Calculated properties

crystal; space group; system; functional; result; measured
MgZn7Se8; F-43m; (210) surface; r²SCAN; γ_surf 0.70 J/m2; -
In2SiSe; I-42d, no. 122; -; TASK; theoretical TASK band gap indirectness (E_dir − Eg) 0.00 eV; -
HfCrCo; Amm2, no. 38; -; r²SCAN; "maximum local magnetic moment 2.26 μB; saturation magnetization 0.56 T; abs((N_↑ − N_↓)/(N_↑ + N_↓)) at EF 2 %"; -
Mg7HgZn16S24; Pm, no. 6; (10-1) surface plane; r²SCAN; γ_surf 0.51 J/m2; -
Ga2SiSe; I-42d; -; HSE06; "theoretical minimum direct energy gap 1.86 eV; theoretical band gap in the presence of spin-orbit coupling 1.67 eV"; -
cobalt digermanide; Cmce, no. 64; -; r²SCAN; "ρ_calc 8.00 g/cm³; formation energy with respect to competing phases 60 meV/atom; cohesion energy 4.17 eV per atom; total density of states (TDOS) at EF 0.33 per eV per atom"; CoGe2 (face-centered orthorhombic): density = 7.5 g/cm³
sodium hexafluoroscandate; R3, no. 146; -; r²SCAN; r2SCAN electronic dielectric constant 1.95; -
Bi3AuSe2; P-3m1, no. 164; neutral Se-site vacancy (V_Se); r²SCAN; net moment change per monovacancy (ΔM_vac) 0.00 μB; -
Zr4PbC2; Cmcm; -; r²SCAN; "crystal elongation from the Wulff construction 1.04; flatness of the equilibrium crystal habit 1; largest {hkl} Wulff area fraction 47 %; mean specific surface energy of the Wulff polyhedron 1.586 J/m2; energy of formation of a 5 nm nanocrystal -0.467 eV per atom; particle sphericity from the Wulff construction 0.90"; -
ordered Sc0.5In0.5N; Pna21, no. 33; (100) surface plane; r²SCAN; γ_surf 1.53 J/m2; -
AgCuCdSiS4; Pc, no. 7; -; HSE06; theoretical band gap 2.26 eV; -
ZrAuGa; P-6m2; -; r²SCAN; magnetic moment per atom 0.00 μB/atom; -